Computed values

Compound; Space group; System; Method; Remark; Result; expt.
CaF2; Pnma; Ba substituting for Ca, 1 in 8; HSE06 hybrid DFT; -; "calculated widest gap near the Fermi level 9.583 eV; calculated gap between filled and empty levels 9.583 eV"; undoped CaF2 (Fm-3m): band gap = 12.1 eV
triclinic Zn₅Hg₂Se₂Te₅; P1, no. 1; neutral V_Zn defect (site 5 of 5), 28-atom supercell; HSE06 hybrid DFT; -; "calculated widest gap near the Fermi level 1.319 eV; calculated gap between filled and empty levels 0.000 eV"; -
CsCu3O2; P-3m1; Pt substituting for Cu, 5.56% Pt; HSE06 hybrid DFT; doubtful: the cell isn't fully relaxed; "calculated widest gap near the Fermi level 1.595 eV; calculated gap between filled and empty levels 0.755 eV; net spin moment of the cell 1 μB; largest spin moment on one atom 0.467 μB"; -
tetragonal AlGaCu₂S₄; I4̄2m, no. 121; Cl_S defect, 1/16 substitution; DFT (PBEsol); doubtful; calculated widest gap near the Fermi level 0.505 eV; -
cubic Li₂NaSb; Fm3̄m, no. 225; neutral Na_Li defect, 32-atom supercell; B1WC; -; "calculated widest gap near the Fermi level 1.437 eV; calculated gap between filled and empty levels 1.437 eV"; -
monoclinic In₂Ag₂STe₃; C2, no. 5; O_S defect, 1/4 substitution; DD-RSH-CAM; -; "calculated widest gap near the Fermi level 1.006 eV; calculated gap between filled and empty levels 1.006 eV"; -
CdI2-type SiS₂; P3̄m1, no. 164; Si-site vanadium, 1/9 substitution; DD-r2SCANH; doubtful; "calculated widest gap near the Fermi level 0.833 eV; calculated gap between filled and empty levels 0.833 eV"; -
delafossite InAgO₂; -; -; HSE06 hybrid DFT; -; "calculated widest gap near the Fermi level 1.618 eV; calculated gap between filled and empty levels 1.618 eV"; band gap = 1.92 eV (α, delafossite)